hydroxylated (001) face of anatase-phase TiO₂ bearing 4.7 terminal OH groups per square nanometer, surface Ti atom (bonded to 5 O, and to O of the adsorbate; 1.4 Å below the adsorbate-free surface's top heavy atom) beside the adsorbed product of the step O-TiF3* + H2O → O-TiF2(OH)* + HF (earlier: TiF4 binds at O-H and loses F as HF), areal coverage of 0.78 per square nanometer by r2SCAN on r2SCAN+rVV10 geometries (remark: the real surface's full reconstruction is left out; the product may have lower forms) => Bader charge of Ti (ground state) 2.30 e, Bader charge of Ti (with the core hole, counting its charge) 2.09 e
clean TiN(100), surface Ti atom (bonded to 5 N, and to C of the adsorbate; 0.1 Å below the adsorbate-free surface's top heavy atom; one of 4 alike) beside reacted CF (split into C (on N and Ti) and F (on Ti)), areal coverage of 0.86 per square nanometer by r2SCAN on r2SCAN+rVV10 geometries (remark: other products may be lower) => Bader charge of Ti (ground state) 1.81 e, Bader charge of Ti (with the core hole, counting its charge) 1.44 e, range of the initial-state Ti 2p3/2 shifts over the like atoms (highest less lowest) 0.05 eV